{"formula": "Na₂CdCl₄", "sg": "Cmmm, no. 65", "xc": "PBEsol", "remark": "without LO-TO splitting", "highest zone-center phonon [cm-1]": 216}
{"formula": "PbN₃Cl", "sg": "P2₁/m, no. 11", "case": "+2.4% strain along the [001] axis, no transverse cell relaxation", "xc": "r2SCAN", "remark": "without LO-TO splitting", "highest zone-center phonon [cm-1]": 2092}